Calculated properties

[hybrid DFT (HSE06)] H interstitial near the Si(111) interface with SiO2, within amorphous SiO2, 0.1 Å off interface 2, attached to 2 Si in charge state q = +1, to 1 Si in charge state q = -1 (remark: one site in one model; a metastable level; this method missed its lab check): +1/0 trap level above the silicon valence band edge = 0.94 eV, EC − Et (+1/0, Si) = 0.19 eV, trap energy ET − EV for the +1/0 transition, with respect to the a-SiO2 valence band = 4.58 eV, trap depth below the conduction band of amorphous SiO2, +1/0 transition = 2.89 eV, 0/-1 trap level above the silicon valence band edge = 0.85 eV, EC − Et (0/-1, Si) = 0.27 eV